Calculated properties

Calculations on Fm-3m CdF2(110) on Ia-3 Pr2O3(110) with r²SCAN+rVV10 with HSE06 band edges (remark: 4f levels left out) yield a valence offset (film less substrate) of -1.95 eV and a conduction offset (film less substrate) of -1.77 eV. Calculations on Pnma LaYO3(100) on Pm-3m BaSnO3(110) with r²SCAN+rVV10 with HSE06 band edges yield a valence offset (film less substrate) of 0.230 eV and a conduction offset (film less substrate) of 4.00 eV. Calculations on silicon(110) [Fd$\bar{3}$m] on top of Y$_3$TaO$_7$(100) [C222$_1$], coincidence cell 3 with r²SCAN+rVV10 with HSE06 band edges yield a valence offset (film less substrate) of 3.33 eV and a conduction offset (film less substrate) of -0.617 eV. With r²SCAN+rVV10 with HSE06 band edges, we obtain for silver chloride (110) [Fm$\bar{3}$m] on top of lanthanum zirconate (110) [Fd$\bar{3}$m] a valence offset (film less substrate) of 1.41 eV and a conduction offset (film less substrate) of -1.78 eV. Calculations on scandium tantalate (110) [P2/c] on top of boron nitride (110) [F$\bar{4}$3m] with r²SCAN+rVV10 with HSE06 band edges yield a valence offset (film less substrate) of -1.91 eV and a conduction offset (film less substrate) of -1.91 eV. Calculations on beryllium telluride (110) [F$\bar{4}$3m] on top of copper indium sulfide (110) [I$\bar{4}$2d] with r²SCAN+rVV10 with HSE06 band edges yield a valence offset (film less substrate) of 0.527 eV and a conduction offset (film less substrate) of 1.72 eV. Calculations on silica(001) [P4$_1$2$_1$2] on top of potassium tetrafluoroaluminate (001) [P4/mbm] with r²SCAN+rVV10 with HSE06 band edges yield a valence offset (film less substrate) of 1.79 eV and a conduction offset (film less substrate) of -0.353 eV. With r²SCAN+rVV10 with HSE06 band edges, we obtain for F-43m SiC(110) on I-42d ZnSnAs2(110) a valence offset (film less substrate) of -0.904 eV and a conduction offset (film less substrate) of 0.676 eV.